DFT results

## P2* → 2 P* on Si-terminated IrSi(011) (b < a < c setting)
harmonic transition-state theory on RPBE//rev-vdW-DF2 results
log10 of the forward rate constant in s⁻¹ (200 °C): 3.6
log10 of the forward rate constant in s⁻¹ (300 °C): 5.2
log10 of the forward rate constant in s⁻¹ (400 °C): 6.3
log10 of the backward rate constant in s⁻¹ (300 °C, per site at unit coverages): 8.6

## splitting of cyclo[CH(SiCl3)CHCHCHCH]* into cyclopentadienyl* and SiCl3* on C54-type TiSi2(111) with Si termination
harmonic transition-state theory on RPBE//rev-vdW-DF2 results
remark: a lower path, on which other bonds change too, may exist; the reactant is unbound in this method, so this means little
log10 of the forward rate constant in s⁻¹ (200 °C): -2.5
log10 of the forward rate constant in s⁻¹ (300 °C): 0.2
log10 of the forward rate constant in s⁻¹ (400 °C): 2.1

## the reaction MoO(acac)2(OH)* → MoO(acac)2* + OH* on Mo(321), acac: acetylacetonate
harmonic transition-state theory on RPBE//rev-vdW-DF2 results
log10 of the forward rate constant in s⁻¹ (200 °C): 10.5
log10 of the forward rate constant in s⁻¹ (300 °C): 10.9
log10 of the forward rate constant in s⁻¹ (400 °C): 11.1
log10 of the backward rate constant in s⁻¹ (300 °C, per site at unit coverages): 6.1

## dissociation step *Ni(CO)4 → *Ni(CO)3 + *CO on the (111) facet of NiSi terminated by both Ni and Si
harmonic transition-state theory on RPBE//rev-vdW-DF2 results
remark: the reactant is unbound in this method, so this means little
log10 of the forward rate constant in s⁻¹ (200 °C): 10.9
log10 of the forward rate constant in s⁻¹ (300 °C): 11.3
log10 of the forward rate constant in s⁻¹ (400 °C): 11.5

## Ti(NH)Cl* → Ti(NH)* + Cl* on N/Ti-terminated TiN(100)
harmonic transition-state theory on RPBE//rev-vdW-DF2 results
log10 of the forward rate constant in s⁻¹ (200 °C): -2.6
log10 of the forward rate constant in s⁻¹ (300 °C): 0.1
log10 of the forward rate constant in s⁻¹ (400 °C): 2.0
log10 of the backward rate constant in s⁻¹ (300 °C, per site at unit coverages): 11.5

## surface step Al(Me-amd)(CH3)2* → Al(CH3)2* + Me-amd* on the Al/Sc-terminated Al3Sc(111) surface, Me-amd: N,N'-dimethylacetamidinate
harmonic transition-state theory on rev-vdW-DF2 results
remark: this method missed its lab check on barriers
log10 of the forward rate constant in s⁻¹ (200 °C): 8.5
log10 of the forward rate constant in s⁻¹ (300 °C): 9.1
log10 of the forward rate constant in s⁻¹ (400 °C): 9.6
log10 of the backward rate constant in s⁻¹ (300 °C, per site at unit coverages): 5.9
log10 of the reaction probability per collision from the gas (300 °C): -0.8

## AlH3F* → AlH2F* + H* on the Al-terminated Al3Ti(110) surface
harmonic transition-state theory on optB88-vdW//rev-vdW-DF2 results
remark: the same calculation in rev-vdW-DF2 missed its lab check on barriers
log10 of the forward rate constant in s⁻¹ (200 °C): 12.7
log10 of the forward rate constant in s⁻¹ (300 °C): 12.8
log10 of the forward rate constant in s⁻¹ (400 °C): 12.8
log10 of the backward rate constant in s⁻¹ (300 °C, per site at unit coverages): 12.0

## the reaction RuH(PF2)(PF3)2* → Ru(PF2)(PF3)2* + H* on Ru(0001)
harmonic transition-state theory on RPBE//rev-vdW-DF2 results
log10 of the forward rate constant in s⁻¹ (200 °C): 10.8
log10 of the forward rate constant in s⁻¹ (300 °C): 11.2
log10 of the forward rate constant in s⁻¹ (400 °C): 11.6
log10 of the backward rate constant in s⁻¹ (300 °C, per site at unit coverages): 11.3

## the reaction SiI* → I* + Si* on Si-terminated tetragonal WSi2(112)
harmonic transition-state theory on optB88-vdW//rev-vdW-DF2 results
remark: the same calculation in rev-vdW-DF2 missed its lab check on barriers
log10 of the forward rate constant in s⁻¹ (200 °C): 11.7
log10 of the forward rate constant in s⁻¹ (300 °C): 11.8
log10 of the forward rate constant in s⁻¹ (400 °C): 11.9
log10 of the backward rate constant in s⁻¹ (300 °C, per site at unit coverages): 7.2

## CH3C* → CH3* + C* on Al/Ir-terminated IrAl(110)
harmonic transition-state theory on r2SCAN+rVV10//rev-vdW-DF2 results
remark: the same calculation in rev-vdW-DF2 missed its lab check on barriers
log10 of the forward rate constant in s⁻¹ (200 °C): -9.9
log10 of the forward rate constant in s⁻¹ (300 °C): -5.9
log10 of the forward rate constant in s⁻¹ (400 °C): -3.1
log10 of the backward rate constant in s⁻¹ (300 °C, per site at unit coverages): 4.1

## the reaction CH3CC* → CH2CC* + H* on Si-terminated MnP-type RhSi(011) (axes b < a < c)
harmonic transition-state theory on rev-vdW-DF2 results
remark: this method missed its lab check on barriers
log10 of the forward rate constant in s⁻¹ (200 °C): -4.3
log10 of the forward rate constant in s⁻¹ (300 °C): -1.3
log10 of the forward rate constant in s⁻¹ (400 °C): 0.9
log10 of the backward rate constant in s⁻¹ (300 °C, per site at unit coverages): 5.1

## reaction Hf(N(CH3)2)3(NH2)* → Hf(N(CH3)2)2(NH2)* + N(CH3)2* on Hf/N-terminated HfN(100)
harmonic transition-state theory on optB88-vdW//rev-vdW-DF2 results
remark: the same calculation in rev-vdW-DF2 missed its lab check on barriers
log10 of the forward rate constant in s⁻¹ (200 °C): 0.8
log10 of the forward rate constant in s⁻¹ (300 °C): 3.0
log10 of the forward rate constant in s⁻¹ (400 °C): 4.6

## adsorbed Si2H6 + adsorbed Cl → adsorbed SiH3SiH2 + adsorbed HCl on Si-terminated TaSi2(10-12)
harmonic transition-state theory on optB88-vdW//rev-vdW-DF2 results
remark: the same calculation in rev-vdW-DF2 missed its lab check on barriers; an adsorbate has partly split; a lower path, on which other bonds change too, may exist
log10 of the forward rate constant in s⁻¹ (200 °C, per site at unit coverages): -6.2
log10 of the forward rate constant in s⁻¹ (300 °C, per site at unit coverages): -2.5
log10 of the forward rate constant in s⁻¹ (400 °C, per site at unit coverages): 0.1

## elementary step CH3CHCH* → CH2CHCH* + H* on the Ni-terminated (100) surface of δ-Ni2Si (axes b < a < c)
harmonic transition-state theory on RPBE//rev-vdW-DF2 results
log10 of the forward rate constant in s⁻¹ (200 °C): 2.4
log10 of the forward rate constant in s⁻¹ (300 °C): 4.1
log10 of the forward rate constant in s⁻¹ (400 °C): 5.3
log10 of the backward rate constant in s⁻¹ (300 °C, per site at unit coverages): 8.5

## the reaction SiCl2SiCl3* → SiCl3* + SiCl2* on Co/Si-terminated CoSi(100)
harmonic transition-state theory on r2SCAN+rVV10//rev-vdW-DF2 results
remark: the same calculation in rev-vdW-DF2 missed its lab check on barriers; an adsorbate has partly split; the saddle has no imaginary mode on a rigid slab; the barrier may be far too high, as the path may not begin at the reactant's lowest pose; the slab's lower magnetic state isn't used
log10 of the forward rate constant in s⁻¹ (200 °C): 7.0
log10 of the forward rate constant in s⁻¹ (300 °C): 8.1
log10 of the forward rate constant in s⁻¹ (400 °C): 8.8

## C6* chain cleavage to CCCC* and C2* over Al/Rh-terminated RhAl(110), chain-C6: a chain of bare carbon atoms
harmonic transition-state theory on r2SCAN+rVV10//rev-vdW-DF2 results
remark: the same calculation in rev-vdW-DF2 missed its lab check on barriers
log10 of the forward rate constant in s⁻¹ (200 °C): -6.5
log10 of the forward rate constant in s⁻¹ (300 °C): -3.2
log10 of the forward rate constant in s⁻¹ (400 °C): -0.9
log10 of the backward rate constant in s⁻¹ (300 °C, per site at unit coverages): -1.5

## SiHF2* → SiF2* + H* on Rh(111)
harmonic transition-state theory on optB88-vdW//rev-vdW-DF2 results
remark: the same calculation in rev-vdW-DF2 missed its lab check on barriers; the saddle is mainly another motion than the bond's breaking
log10 of the forward rate constant in s⁻¹ (200 °C): 12.0
log10 of the forward rate constant in s⁻¹ (300 °C): 12.0
log10 of the forward rate constant in s⁻¹ (400 °C): 12.1
log10 of the backward rate constant in s⁻¹ (300 °C, per site at unit coverages): 4.2

## the reaction AlCl3* + CuI* → AlCl3I* + Cu* on Al-terminated θ-CuAl2(001)
harmonic transition-state theory on optB88-vdW//rev-vdW-DF2 results
remark: the same calculation in rev-vdW-DF2 missed its lab check on barriers
log10 of the forward rate constant in s⁻¹ (200 °C, per site at unit coverages): 3.8
log10 of the forward rate constant in s⁻¹ (300 °C, per site at unit coverages): 5.3
log10 of the forward rate constant in s⁻¹ (400 °C, per site at unit coverages): 6.3

## splitting of CH3NH* into co-products CH3* and NH* on the (110) face of tungsten
harmonic transition-state theory on rev-vdW-DF2 results
remark: this method missed its lab check on barriers
log10 of the forward rate constant in s⁻¹ (200 °C): 0.8
log10 of the forward rate constant in s⁻¹ (300 °C): 3.0
log10 of the forward rate constant in s⁻¹ (400 °C): 4.6
log10 of the backward rate constant in s⁻¹ (300 °C, per site at unit coverages): -10.3

## the reaction (CH3)3CNH* → (CH3)3CN* + H* on Si-terminated tetragonal MoSi2(112)
harmonic transition-state theory on r2SCAN+rVV10//rev-vdW-DF2 results
remark: the same calculation in rev-vdW-DF2 missed its lab check on barriers
log10 of the forward rate constant in s⁻¹ (200 °C): -1.6
log10 of the forward rate constant in s⁻¹ (300 °C): 0.8
log10 of the forward rate constant in s⁻¹ (400 °C): 2.6
log10 of the backward rate constant in s⁻¹ (300 °C, per site at unit coverages): -1.1

## HCO(ads) → CH(ads) + O(ads) on Ir(111) at an O precoverage of 7.8 nm⁻², 1.03 nm² cell
harmonic transition-state theory on RPBE//rev-vdW-DF2 results
log10 of the forward rate constant in s⁻¹ (200 °C): -7.3
log10 of the forward rate constant in s⁻¹ (300 °C): -3.7
log10 of the forward rate constant in s⁻¹ (400 °C): -1.2
log10 of the backward rate constant in s⁻¹ (300 °C, per site at unit coverages): 5.5

## reaction Ta((CH3)3CN)(N(CH3)2)2(NH3)* → Ta((CH3)3CN)(N(CH3)2)2(NH2)* + H* on N-terminated ε-TaN(10-11)
harmonic transition-state theory on rev-vdW-DF2 results
remark: this method missed its lab check on barriers
log10 of the forward rate constant in s⁻¹ (200 °C): 5.8
log10 of the forward rate constant in s⁻¹ (300 °C): 7.0
log10 of the forward rate constant in s⁻¹ (400 °C): 7.8
log10 of the backward rate constant in s⁻¹ (300 °C, per site at unit coverages): -2.2

## the reaction CH2NH* → CHNH* + H* on Al-terminated Al3Ta(110)
harmonic transition-state theory on RPBE//rev-vdW-DF2 results
log10 of the forward rate constant in s⁻¹ (200 °C): 4.7
log10 of the forward rate constant in s⁻¹ (300 °C): 6.2
log10 of the forward rate constant in s⁻¹ (400 °C): 7.3
log10 of the reaction probability per collision from the gas (300 °C): -5.2

## SiH2N(CH3)2* → SiHN(CH3)2* + H* on the Si-terminated Mo3Si(110) surface
harmonic transition-state theory on RPBE//rev-vdW-DF2 results
log10 of the forward rate constant in s⁻¹ (200 °C): 8.2
log10 of the forward rate constant in s⁻¹ (300 °C): 9.1
log10 of the forward rate constant in s⁻¹ (400 °C): 9.7